{"formula": "(110) surface of molybdenum with a 2×1 superstructure of oxygen in threefold hollows at half-monolayer coverage", "case": "surface Mo atom (bonded to 2 O and 10 Mo, and to Cl of the adsorbate; 1.1 Å below the adsorbate-free surface's top heavy atom) beside reacted SiMe3Cl (split into C3H9Si (on O) and Cl (on Mo)), areal coverage of 0.89 per square nanometer", "xc": "r2SCAN+rVV10", "remark": "other products may be lower", "shortest Mo-O bond distance [Å]": 2.06, "largest bond length d(Mo–O) [Å]": 2.08, "smallest bond length d(Mo–Mo) [Å]": 2.70, "maximum Mo–Mo bond length [Å]": 3.16, "Mo–Cl bond length to the adsorbate [Å]": 2.59}